transition-state theory with Eckart tunneling on PW6B95-D3(BJ)//ωB97X-D3(BJ) predicts that the gas-phase ligand exchange Rh(EtCp)(chd) + AlCl3 → Rh(chd)Cl + Al(EtCp)Cl2 (chd: 1,3-cyclohexadiene) (remark: not checked against measurements; in ωB97M-V at 300 °C it's limited by the products' separation, so only an upper bound; overstated, as the saddle lies below the reactants) has a log10 of the high-pressure-limit rate constant (cm³ molecule⁻¹ s⁻¹) at 100 °C of -25.7, a log10 of the high-pressure-limit rate constant (cm³ molecule⁻¹ s⁻¹) at 200 °C of -22.0, a log10 of the high-pressure-limit rate constant (cm³ molecule⁻¹ s⁻¹) at 300 °C of -19.6 and a log10 of the high-pressure-limit rate constant (cm³ molecule⁻¹ s⁻¹) at 400 °C of -17.9.
B3LYP-D4/C-PCM gives the second transition state in the aqueous cleavage of the Si-Ge bond of Si(GeH3)(OH)2-GeH3 (a cluster model of SiGe) by water (4 further explicit waters, in pure water, associative path; at this point: Si-Ge breaks and H transfer) a Si–Ge(leaving group) distance of 3.299 Å and an absolute value of the imaginary frequency of 426 cm⁻¹.
r2SCAN molecular dynamics gives the recoil ejection of H from the surface of β-Si3N4(0001) with 6.0 NH2 and 6.0 NH per nm², then modified (added HF: 1.3 per nm²) (kick along the outward normal to the H atom and not to its ligands, which has 1 H-F bond to the surface or its ligands and lies 1.54 Å below the highest atom, 1.50 nm² cell at 0 K, one trajectory after a recoil of 7.174 eV) a θ_exit (from the surface normal, as the H comes clear) of 52 °, an E_kin,∥(H) on clearing the surface of 0.88 eV, a slab kinetic energy as the H atom clears the surface of 0.41 eV and a maximum displacement magnitude among slab atoms when the H recoil has just cleared the surface of 0.39 Å.
LAK gives interstitial oxygen in an m-HfO2(010) stack contacted on both sides by TiN(001) electrodes, with an O excess of 7.5 nm⁻² (interface 1, 5.5 Å between the defect and the outermost electrode plane, in m-phase HfO2, 9.4·10¹³ cm⁻²) (remark: one site in one model; includes a wider rearrangement of the stack; a lone defect's would differ; only one void was searched; not checked against measurements) a defect formation energy, EF set by the metal electrode, μ from the total energy of the O2 molecule of -0.58 eV.
r2SCAN-D4//ωB97X-D3(BJ) gives the gas-phase dissociative electron attachment e⁻ + AsCl2(hmds) → AsCl(hmds)⁻ + Cl (hmds: bis(trimethylsilyl)amido) (remark: not checked against measurements) a thermodynamic threshold (T = 0 K) of 1.75 eV.
r²SCAN predicts that an O atom (bonded to 4 Zn; 3.00 Å from the defect) at interstitial H (charge -1; as H on metal; nearest metals Zn at 1.7 Å, Zn at 1.7 Å, Zn at 2.9 Å, Zn at 3.1 Å and Zn at 3.2 Å) in amorphous indium-zinc oxide (1:5 In:Zn) (remark: such values missed their lab check; a learned potential made the glass; usually not the lowest form at this charge) has a ¹⁷O quadrupolar coupling constant C_Q of 2.71 MHz and an electric-field-gradient (EFG) asymmetry η of 0.40.
r2SCAN+rVV10 on rev-vdW-DF2 geometries gives an ordered monolayer of the alcohol C10H5F17O (R-OH → RO* + ½ H2, R = 1H,1H,2H,2H-perfluorodecyl) on clean Ir(111) (coverage 2.62 molecules nm⁻², 1 per surface cell) (remark: not checked against measurements; a thicker slab probably binds a little more strongly) a monolayer formation energy per molecule from the uncoated substrate and the vapor (negative values favorable) of -0.83 eV.
r²SCAN gives an In atom (bonded to 5 O; 3.55 Å from the defect) at interstitial H (charge -1; as H on metal; nearest metals In at 1.8 Å, In at 1.8 Å, In at 3.2 Å, In at 3.5 Å and In at 3.6 Å) in amorphous In-Zn oxide (In:Zn = 2:1) (remark: not checked against measurements; a learned potential made the glass; usually not the lowest form at this charge; includes a lasting rearrangement of the glass; without the cell's charged background, about 0.2 eV higher per unit of positive charge; with the core hole its sign may differ) an initial-state In 1s core-level binding energy shift relative to the In average in the defect-free film of -0.07 eV and a change in the atom's initial-state In 1s binding energy on introducing the defect of 0.04 eV.
optB88-vdW//rev-vdW-DF2 predicts that SiH3 adsorbed on Rh(211) with an Si precoverage of 3.7 nm⁻² (1.07 nm² surface supercell) (remark: the same calculation in rev-vdW-DF2 missed its lab check on clean surfaces; an adsorbed state may be short-lived) has a formation energy with SiH4(g) and H2(g) as reference states of -2.22 eV.
r2SCAN+rVV10 predicts that the band of the bend of OH bonded to Mg and Si (the higher in wavenumber of 2 such; one mode per cell) at the reacting site after the step Mg-O-H* + HfCl4 → Mg-O-HfCl3* + HCl (earlier: MgCp2 binds at O-H and loses Cp as CpH, then H2O replaces the grafted group's Cp with OH, releasing CpH) on α-cristobalite SiO2(101) with 4.9 single silanols per nm² (1.6 nm² cell) (remark: not checked against measurements; the product may have lower forms) has an IR band intensity per simulation cell (electric field along the surface normal) of 2.9 km/mol.
harmonic transition-state theory on RPBE//rev-vdW-DF2 gives H loss from H2O* to give OH* and H* on the Si-terminated (210) facet of HfSi (axis convention b < c < a) a log10 k_fwd (s⁻¹) at 200 °C of 7.8, a log10 k_fwd (s⁻¹) at 300 °C of 8.6, a log10 k_fwd (s⁻¹) at 400 °C of 9.1, a log10 of the reverse rate constant in s⁻¹ at 300 °C, per site at unit coverages of 3.4 and a log10 of the reaction probability per incident gas molecule at 300 °C of -2.0.
r2SCAN on HSE06 geometries predicts that Sc on Si's site next to interstitial O in 4H-SiC in P63mc (4H polytype, charge +1, spin 1, on the quasi-cubic site of Si, about C1 symmetry, nucleus: Si with 4 C at 1.85 to 1.88 Å, 3.76 Å from the atom with the most spin) (remark: the ground state is unsure) has a spin-up minus spin-down electron count in the atom's Voronoi cell of -0.003 electrons.
r²SCAN predicts that Hf on Ga's site in zinc-blende GaP in F-43m (in its lowest form at each charge) (remark: not checked against measurements) has a relaxation volume ΔV_rel of the -1 charge state, Fermi energy at the valence band edge of 10.4 Å³, a charge-state -1 relaxation volume, Fermi level pinned to the conduction band edge of 13.5 Å³, a biaxial strain coefficient of the formation energy ((001) plane, tensile strain positive) in charge state -1, Fermi energy at the valence-band maximum of -66 meV/% and a linear coefficient of E_f(ε) for uniaxial stress in the [110] direction, ε > 0 in tension, charge state -1, εF at the VBM of -32 meV/%.
r2SCAN on HSE06 geometries gives a Si_Hf-Ca_Hf pair in monoclinic HfO2 (charge -1, spin 1/2, about C1 symmetry, nucleus: Hf with 7 O at 1.99 to 2.27 Å, 2.24 Å from the atom with the most spin) (remark: this charge is never the stable one; the isotropic part lacks core polarization) an isotropic component of the ¹⁷⁷Hf hyperfine tensor of -18.3 MHz and a ¹⁷⁷Hf anisotropic hyperfine parameter b (A∥ = a + 2b) of -0.72 MHz.
r2SCAN molecular dynamics gives one impact of a neutral 50 eV Ar atom on reconstructed variant of F-bearing amorphous Al2O3 (incidence angle 0° from the normal, aiming point displaced 0.1 Å from the centre of the widest gap between the outermost atoms, closest approach of the incident line 0.39 Å to Al 1.4 Å down and 1.55 Å to O 0.9 Å down from the top, substrate temperature 0 K, at the moment of largest force on the projectile) (remark: the slab is thin for this impact; one trajectory, not a mean; a learned potential made the glass) a depth of the incident particle beneath the highest host atom (negative when above) of 0.23 Å.
PBEsol on rescaled r2SCAN geometries predicts that a freestanding 3.12 nm (001) film of Si2 W1 in I4/mmm, no. 139 (24-atomic-layer slab, Si-terminated on both sides, unrelaxed spacing of 1.29 Å to the subsurface W layer) has a Fermi-level DOS per atom of 0.161 states/(eV atom).
r2SCAN on r2SCAN+rVV10 geometries predicts that an N atom (bonded to N, and to 3 Co of the surface) of intact adsorbed N2O on clean Co(0001) (surface coverage 1.19 nm⁻²) (remark: at best metastable, as a reacted form is lower) has a Bader effective charge of nitrogen in the ground state of -0.66 e, a Bader charge on N in the core-hole state, including the charge of the hole of -0.82 e and an extra electrons in the adsorbate's Bader volumes with the core hole relative to the ground state (overestimate of charge transfer) of 0.89.
LAK ΔSCF on r2SCAN geometries gives amorphous In-Zn oxide (In:Zn = 1:2) (defect-free, quenched sample 3) (remark: such values missed their lab check; a learned potential made the glass) a Δ(ΔBE) vs. crystalline In2O3 (mean O 1s BE minus mean In 3d BE) of -0.06 eV and a Δ(ΔBE) vs. crystalline ZnO (mean O 1s BE minus mean Zn 2p BE) of -0.48 eV.
optB88-vdW//rev-vdW-DF2 gives Ni(CH2CHCH2)Cp adsorbed on Ni-terminated δ-Ni2Si(100) (axes b < a < c) precovered with 13.4 Si per nm² (1.05 nm² surface supercell) (remark: the same calculation in rev-vdW-DF2 missed its lab check on clean surfaces) a ΔE_form vs. gas-phase CpNi(CH2CHCH2) of -2.33 eV.
rev-vdW-DF2//r2SCAN+rVV10 gives the reaction CH3* + H* → CH4(g) (recombinative desorption) at two bonded surface atoms (Al-CH3 and As-H) on GaAs (110) surface, otherwise clean (surface cell area 1.35 nm²) (remark: not checked against measurements) a reaction energy to the separated products of 0.00 eV, a reaction energy with products still adsorbed of -0.15 eV and a product desorption energy of 0.15 eV.
r2SCAN molecular dynamics gives one impact of a neutral 15 eV Ar atom on (2×1)-O phase on Mo(110), with half a monolayer of O in threefold hollow sites (incident along the normal, on a line that passes 0.97 Å from Mo 0.1 Å below the top and 1.70 Å from Mo at the top, slab at 0 K, depths below the host's highest atom, negative above it) (remark: one trajectory, not a mean) a kinetic energy (KE) of the substrate atoms at a simulation time of 52.7 fs of 6.46 eV, a kinetic energy (KE) of the substrate atoms at a simulation time of 67.5 fs of 4.75 eV, a kinetic energy (KE) of the substrate atoms at a simulation time of 81 fs of 3.26 eV, a kinetic energy (KE) of the substrate atoms at a simulation time of 94.1 fs of 3.25 eV, a kinetic energy (KE) of the substrate atoms at a simulation time of 107 fs of 3.04 eV and a kinetic energy (KE) of the substrate atoms at a simulation time of 119.9 fs of 2.48 eV.
ωB97M-V/SMD//B3LYP-D4 gives the aqueous cleavage of the Si-O bond of SiF-O at a corner of the prism Si6O9, on the edge between its two triangles, whose other corners bear H (a cluster model of SiO2) by F⁻ (microsolvated by 3 extra waters, 1 mol/L etchant, associative route) (remark: this method missed its lab check) an in vacuo electronic energy contribution to the free energy of activation at 25 °C of 106.8 kJ mol⁻¹, an implicit-solvent correction to the activation free energy at 25 °C of -56.2 kJ mol⁻¹, a ΔZPE‡ at 25 °C of -8.0 kJ mol⁻¹, a ΔH_therm contribution to ΔG‡(25 °C) of -6.8 kJ mol⁻¹ and an entropic contribution (−TΔS‡) to the Gibbs free energy of activation at 25 °C of 14.2 kJ mol⁻¹.
rev-vdW-DF2 predicts that an ordered monolayer of the thiol C6H6S (R-SH → RS* + H*, R = phenyl, H* on a surface anion) on clean rutile TiO2(110) slab (remark: not checked against measurements; sensitive to the slab's thickness; a small difference, which magnifies errors; at one density or more, not every molecule is bonded to the surface; at one density or more, protons moved, so the layer isn't quite the equation's product) has a differential reaction energy per molecule from 3.49 to 5.23 molecules/nm² (negative = favorable) of -0.5 eV.
B2GP-PLYP-D3(BJ)//ωB97X-D3(BJ) gives the gas-phase dissociative ionization e⁻ + Ti(OMe)4(NHMe2) → Ti(OMe)4 + HNMe2⁺ + 2 e⁻ (remark: not checked against measurements) a thermodynamic threshold (T = 0 K) of 8.81 eV.